First-principles data

GGA-PBEsol gives Sr2CaF6 (space group P-3m1) a mh* (harmonic average over directions) of 2.963 m_e.
PET-MAD-S 1.6 (machine-learned potential) predicts that HfZrNb2N4 (space group Pmm2) has a cell volume per atom of 11.2 Å^3/atom.
SevenNet-l3i5 (machine-learned potential) predicts that a neutral interstitial F atom (F_i) in cuprite (Cu2O) (in the oxygen-rich limit, using a cell of 24 atoms) has a formation enthalpy of -1.74 eV.
HSE06@PBE gives h-MgO (space group P63/mmc) a calculated E_gap of 5.00 eV. Experimentally, MgO (rock-salt, Fm-3m) has a band gap of 7.8 eV (approximate).
GFN1-xTB (tight binding) gives Ga2AlP2As (space group P3m1) a C44 of 26.13 GPa, a Poisson's ratio (Voigt–Reuss–Hill average) of 0.275 and an empirical Vickers hardness estimate of 4.660 GPa.
LDA predicts that Pd7Se2 (010) (space group P21/c) (t_film = 10.7 Å) has a density of states within about 0.2 eV of the Fermi energy of 0.613 states/eV per atom.
PBE+D3(BJ) predicts that a neutral Se vacancy (site 5 of 6) in InGaAl2Se6 (space group P1) (30-atom cell, from the pure elements) (remark: doubtful: it includes the strain energy of another functional's geometry) has a formation enthalpy of 3.66 eV.
GGA-PBE gives MgZrO3 (11-20) (space group R3c) (t_film = 10.7 Å) a VBM depth below vacuum of 6.56 eV.
HSE06@PBE predicts that the (010) surface of SnGeN2 (space group Ima2) (3.8 Å film) has an E_vac − E_CBM of 3.73 eV.
LDA predicts that NbWAl6 (space group P4/mmm) has a density of states within about 0.4 eV of the Fermi energy of 0.437 states/eV per atom.
r²SCAN predicts that an Ag-on-Pd substitution (AgPd) in PtPdSi (space group F-43m) (1-in-8 replacement) has a cell parameter a of 5.711 Å, a mean dopant–neighbour distance over the 4 closest atoms of 2.530 Å and a change in cell volume per atom of 0.999 %.
GGA-PBEsol predicts that PdAu (space group R-3m) (remark: doubtful: it includes the strain energy of another functional's geometry) has an E_f of -0.03 eV/atom.
GGA-PBE predicts that a neutral Cd vacancy (VCd) in MgCd2ZnS2O2 (space group Amm2) (32-atom supercell) has a net magnetic moment of the simulation cell (spin only) of 1.985 Bohr magnetons and a highest spin moment of any atom of 0.236 Bohr magnetons.
GGA-PBE gives a P-on-S substitution (PS) in CsLaS2 (space group R-3m) (1-in-14 replacement) a cell parameter a of 4.369 Å, a unit-cell edge length c of 24.16 Å, a mean dopant–neighbour distance over the 3 closest atoms of 2.996 Å and a change in cell volume per atom of 0.641 %.
GGA-PBEsol gives TiNbB4 (space group Immm) an E_f of -0.98 eV/atom.
TPSS predicts that a substitutional Ag impurity (AgFe) in bcc Fe (1-in-32 replacement) has a density of states within about 0.4 eV of the Fermi energy of 1.044 states/eV per atom, a spin polarization near EF of -0.38 % and a highest spin moment of any atom of 2.462 Bohr magnetons.
rSCAN gives In2Ga3AlP6 (space group C2) (remark: doubtful: it includes the strain energy of another functional's geometry) an E_f of -0.50 eV/atom.
GGA-PBE predicts that a neutral O vacancy (VO) (site 6 of 6) in ordered W0.5Mo0.5O3 (space group Pm) (32-atom simulation cell, with respect to the elemental phases) (remark: doubtful: it includes the strain energy of another functional's geometry) has a formation enthalpy of 3.26 eV.
PBE0@PBE predicts that a thin film exposing the (11-20) face of KO3Br (approx. thickness 12 Å, S instead of the outermost O) has a VBM depth below vacuum of 7.62 eV.
GGA-PBEsol predicts that TiNbGeSi3 (100) (space group C2) (t_film = 6.3 Å) has a calculated E_gap of 0.00 eV.
LDA gives a Ga-on-Sn substitution (GaSn) (site 2 of 3) in ordered Sn0.3Si0.7 (space group R3m) (1-in-12 replacement) (remark: doubtful: it includes the strain energy of another functional's geometry) a substitutional energy of -0.12 eV.
LDA predicts that the (11-20) surface of In2Al3As4Sb (space group R3m) (4.2 Å film) has a VBM depth below vacuum of 5.45 eV.
SevenNet-l3i5+D3(BJ) (machine-learned potential) predicts that Al2PO5 (space group P-1) has an elastic Debye temperature θD of 645.5 K.
HSE03 gives a two-dimensional (2D) nanosheet of ordered Hf0.5Zr0.5S3 a VBM depth below vacuum of 6.39 eV.